{"formula": "tetragonal PdNiSi", "sg": "P4/nmm", "xc": "r²SCAN", "electron-phonon resistivity at 300 K [uOhm cm]": 9.9}
{"formula": "Ta2SiP", "sg": "P4mm", "xc": "PET-OMat-S (machine-learned potential)", "cell volume per atom [A^3/atom]": 15.7}
{"formula": "CdZn3Hg2S5Se", "sg": "Cm", "xc": "r²SCAN", "electron effective mass m* [mₑ]": 0.12}
{"formula": "tetragonal BaAgGa3", "sg": "I-4m2", "xc": "r2SCAN+rVV10", "density of states N(E) averaged over approximately EF ± 0.2 eV [states/eV per atom]": 0.412}
{"formula": "Cu2InGaTe2Se2", "sg": "P1", "xc": "PET-OMAD-S (machine-learned potential)", "Hill-averaged shear modulus GH [GPa]": 21.86, "Hill Young's modulus EH [GPa]": 58.04, "polycrystalline Poisson's ratio ν (Hill average)": 0.328, "vL (polycrystal) [km/s]": 3.794, "transverse sound velocity vt of the polycrystalline aggregate [km/s]": 1.921, "Debye temperature from elastic constants [K]": 218.1}
{"formula": "cubic LiTaIrAl", "sg": "F-43m", "case": "P = 12 GPa", "xc": "MACE-MPA-0 (machine-learned potential)", "cell volume per atom [A^3/atom]": 13.8}
{"formula": "Ag6InSb", "sg": "P-6m2", "xc": "OFR2", "remark": "doubtful: it includes the strain energy of another functional's geometry", "E_f [eV/atom]": 0.00}
{"formula": "hexagonal Nb4InGeN2", "sg": "P-6m2", "xc": "GGA-PBEsol", "E_f [eV/atom]": -0.77}
{"formula": "tetragonal InGaSb2", "sg": "P4/nmm", "xc": "GGA-PBEsol", "density of states N(E) averaged over approximately EF ± 0.4 eV [states/eV per atom]": 0.386}
{"formula": "MgZn3S2Se2", "sg": "P3m1", "xc": "r²SCAN", "cell volume per atom [A^3/atom]": 21.9}
{"formula": "orthorhombic LaInSe3", "sg": "Pnma", "xc": "GGA-PBEsol", "remark": "doubtful", "mean high-frequency relative permittivity": 11.30, "direction-averaged n(0)": 3.361}
{"formula": "GaAl4P5", "sg": "Imm2", "xc": "r2SCAN+D4", "E_f [eV/atom]": -0.69}
{"formula": "rhombohedral Ti2Pt2GeSi", "sg": "R3m", "xc": "TASK", "calculated minimum direct band gap [eV]": 1.611}
{"formula": "trigonal In2Ga2PSb3", "sg": "P3m1", "xc": "r²SCAN", "cell volume per atom [A^3/atom]": 29.6}
{"formula": "trigonal HfSnS4", "sg": "P-3m1", "case": "(0001) in-plane biaxial strain of +1%", "xc": "HSE06+D3(BJ)", "calculated Eg [eV]": 1.89}
{"formula": "MgO", "sg": "Fm-3m", "case": "+4.5% shear strain between [001] and [110]", "xc": "GGA-PBEsol", "strain energy per atom [meV atom⁻¹]": 8.540, "τ [GPa]": 6.501}